At the scalar-relativistic LDA level, a pair of neutral La and Pb atoms in vacuum (lowest-energy state found, with respect to the isolated atoms) (remark: not checked against measurements; lacks spin-orbit coupling, which matters here) shows an interatomic potential at 2 Å of 5.212 eV, an interatomic potential at 2.2 Å of 0.446 eV, an interatomic potential at 2.4 Å of -1.811 eV and an interatomic potential at 2.6 Å of -2.672 eV.

At the scalar-relativistic LDA level, a pair of neutral Lu and Re atoms in vacuum (lowest-energy state found, with respect to the isolated atoms) (remark: not checked against measurements) shows an interatomic potential at 0.9 Å of 431.2 eV and an interatomic potential at 1 Å of 252.0 eV.

At the scalar-relativistic LDA level, a pair of neutral Hf and Tl atoms in vacuum (lowest-energy state found, with respect to the isolated atoms) (remark: not checked against measurements) shows an interatomic potential at 1 Å of 321.9 eV and an interatomic potential at 1.1 Å of 204.1 eV.